Simulation summary

Y<sub>4</sub>MgRuCu<sub>2</sub> in R-3m, #166 by r²SCAN => λ at the reflectance dip 400 nm, reflectance at the dip minimum 42 %
Ba<sub>2</sub>SnTe<sub>2</sub>S<sub>2</sub> in P2<sub>1</sub>/m, #11 by HSE06 => calculated band gap 1.4 eV
FrCaBr<sub>3</sub> in Pm-3m, #221 by HSE06 => calculated lowest direct bandgap 5.74 eV, calculated E<sub>g</sub>^SOC 5.42 eV, calculated lowest direct bandgap including spin-orbit interaction 5.51 eV
LiPbNpO<sub>5</sub> in C2/c, #15 by r²SCAN shifted to the HSE06 gap => direct optical absorption onset E<sub>onset</sub> at 1 μm⁻¹ 3.43 eV, calculated energy difference ΔE (absorption onset minus band gap) 0.53 eV, direct optical absorption onset E<sub>onset</sub> at 10 μm⁻¹ 3.81 eV, direct absorption coefficient at 589 nm 0.00 per μm, photovoltaic efficiency limit of a 0.5 μm film from direct optical transitions 2.8 %
Y<sub>3</sub>Mn<sub>4</sub>Ge<sub>4</sub> in Immm, #71 by r²SCAN => normalized volume derivative of the magnetic moment, (V/M)(dM/dV) 0.56, hydrostatic bulk modulus 86.3 GPa
C<sub>10</sub>H<sub>8</sub>N<sub>2</sub>O<sub>4</sub>S in P-1, #2 by r²SCAN+rVV10 => m<sub>e</sub>* (22° from a*) 4.6 m_0, conduction-band effective mass at 19° to the b direction 15 m_0, electron effective mass along a direction 6° from the reciprocal axis c* 22 m_0
Ca<sub>2</sub>In<sub>3</sub> in Fdd2, #43 by r²SCAN => mean Bader charge on calcium atoms 1.35 e, mean Bader charge on indium atoms -0.90 e
Y<sub>3</sub>MgC<sub>4</sub> in Immm, #71 by r²SCAN => D(E<sub>F</sub>) 0.29 per eV per atom
Ca<sub>2</sub>YPt in P4mm, #99 by r²SCAN => volume 30 Å³/atom
NdSI in R-3m by r²SCAN+rVV10 => splitting of the top two valence bands 0.52 eV
C12H32Au2Cl8N2O6 in P-1 by HSE06 => calculated band gap 2.6 eV
Cs<sub>3</sub>ZnI<sub>5</sub> in Pnma, #62 by r²SCAN+rVV10 => nearest-neighbour Zn–I distance 2.60 Å, nearest-neighbour Cs–I distance 3.73 Å
ordered Ti<sub>2</sub>Ga<sub>0.5</sub>Al<sub>0.5</sub> in P4/mmm, #123 by r²SCAN => plasma frequency ω<sub>p</sub> 3.59 eV, root-mean-square Fermi velocity 3.83 ×10⁵ m/s, figure of merit ρ<sub>0λ</sub> 15.4 ×10⁻¹⁶ Ω m², lowest plasma frequency ω<sub>p</sub> 1.49 eV, largest principal value of ω<sub>p</sub> 4.27 eV, ρλ along the most favorable axis 11.0 ×10⁻¹⁶ Ω m²
CsCeCl<sub>4</sub> in Cmcm, #63 by r²SCAN+U => E<sub>f</sub> -2.6 eV per atom
BaCuInP<sub>2</sub> in C2/m, #12 by HSE06 => calculated lowest direct bandgap 0.96 eV, calculated E<sub>g</sub>^SOC 0.83 eV
Cs<sub>4</sub>LaCe<sub>3</sub>Se<sub>8</sub> in R-3m, #166 by r²SCAN+rVV10 => saturation magnetisation μ_0M_s 0.021 T
LaCo<sub>3</sub>Si<sub>7</sub> in R-3c, #167 by r²SCAN => bulk modulus K 151 GPa
Na2Li2NpO4 in C2/m by r²SCAN shifted to the HSE06 gap => direct optical absorption onset E<sub>onset</sub> at 1 μm⁻¹ 3.58 eV, calculated energy difference ΔE (absorption onset minus band gap) 0.47 eV, direct optical absorption onset E<sub>onset</sub> at 10 μm⁻¹ 4.16 eV, direct absorption coefficient at 589 nm 0.00 per μm, photovoltaic efficiency limit of a 0.5 μm film from direct optical transitions 1.8 %
BiInS in C2/m, #12 by HSE06 => calculated band gap 1.0 eV
Cu<sub>2</sub>CdSnSeS<sub>3</sub> in Cm, #8 by r²SCAN => elastic modulus c<sub>44</sub> 32.9 GPa, elastic modulus c<sub>55</sub> 33.3 GPa, elastic modulus c<sub>66</sub> 14.3 GPa, elastic modulus c<sub>15</sub> -0.4 GPa, elastic modulus c<sub>25</sub> 0.5 GPa, elastic modulus c<sub>35</sub> 0.2 GPa
KHgICl<sub>2</sub> in P2<sub>1</sub>/m, #11 by r²SCAN+rVV10 => calculated band gap 2.8 eV
Ca<sub>3</sub>CuGa<sub>3</sub>Sn<sub>2</sub> in P-62m, #189 by r²SCAN => ρλ along the worst axis 35.3 ×10⁻¹⁶ Ω m²
CoMn<sub>2</sub>Se<sub>4</sub> in C2/m, #12 by r²SCAN => ρλ along the worst axis 27.6 ×10⁻¹⁶ Ω m², transport spin polarization P<sub>t</sub> 100 %
K<sub>2</sub>CrF<sub>8</sub> in C2/m, #12 by r²SCAN => formation energy relative to the convex hull 32 meV per atom, cohesive energy E<sub>c</sub> 3.60 eV per atom, D<sub>calc</sub> 2.50 g/cc